Calculations on the reaction O-H* + HfCl4 → O-HfCl3* + HCl (first ligand exchange) on amorphous InGaZnO4 with 6.9 OH per nm² (1.16 nm² cell) with r2SCAN+rVV10 (remark: a more strongly bound state lies off this path; one patch of a glass that a learned potential made) yield a zero-point correction to the activation barrier (from the adsorbed state) of -0.14 eV and a zero-point correction to the adsorption energy before reaction of 0.04 eV.